Computed values

compound  case  theory  remark  C_Q (e²qQ/h) of ¹⁷O [MHz]
amorphous indium gallium zinc oxide with an atomic ratio of In:Ga:Zn = 2:2:1  O atom (bonded to 2 Ga and 1 Zn; 3.03 Å from the defect) at interstitial H (charge +1; as a hydroxyl; nearest metals Ga at 2.3 Å, Zn at 2.6 Å, Ga at 2.9 Å, In at 3.1 Å and Ga at 3.2 Å)  HSE06 on r2SCAN geometries  such values missed their lab check; a learned potential made the glass; includes a lasting rearrangement of the glass  5.50
amorphous InGaZnO4 (cooled at 3 K/ps)  O atom (bonded to 1 In, 1 Ga and 2 Zn; 3.44 Å from the defect) at an O vacancy (charge +2; the missing O was bonded to 2 Ga and 1 Zn; nearest metals Ga at 1.9 Å, Zn at 1.9 Å, Ga at 2.0 Å, Zn at 3.2 Å and Zn at 3.3 Å)  HSE06 on r2SCAN geometries  such values missed their lab check; a learned potential made the glass  2.86